BaCaAgAu (Amm2, no. 38) / DFT-r2SCAN / quadrupole coupling size (Au) 220 MHz / highest NQR line (Au) 119 MHz
CaIrGa3 (I4mm) / DFT-r2SCAN / quadrupole coupling size (Ir) 41.8 MHz / highest NQR line (Ir) 20.9 MHz
Ba₂CaRh (Immm, no. 71) / r2SCAN+rVV10 / quadrupole coupling size (Ca) 4.40 MHz / highest NQR line (Ca) 0.943 MHz / field gradient Vzz (Rh) 4.30 ×10²¹ V/m² / field gradient's asymmetry (Rh) 0.11
CaIr2GeSi (I4mm) / DFT-r2SCAN / quadrupole coupling size (Ir) 107 MHz / highest NQR line (Ir) 57.8 MHz
SrAuZn₁₁ (C2/m, no. 12) / DFT-r2SCAN / quadrupole coupling size (Au) 32.2 MHz / highest NQR line (Au) 16.2 MHz
Li₂HgSnSe₄ (I4̄2m, no. 121) / r2SCAN+rVV10 / quadrupole coupling size (Hg) 44.2 MHz / highest NQR line (Hg) 22.1 MHz
CaLaIrCu (Amm2, no. 38) / DFT-r2SCAN / quadrupole coupling size (La) 4.97 MHz / highest NQR line (La) 0.955 MHz / field gradient Vzz (Ir) -32.3 ×10²¹ V/m² / field gradient's asymmetry (Ir) 0.03 / quadrupole coupling size (Ir) 637 MHz / highest NQR line (Ir) 319 MHz
SrIrPt (Imma, no. 74) / DFT-r2SCAN / quadrupole coupling size (Ir) 334 MHz / highest NQR line (Ir) 167 MHz / field gradient Vzz (Pt) -26.6 ×10²¹ V/m² / field gradient's asymmetry (Pt) 0.13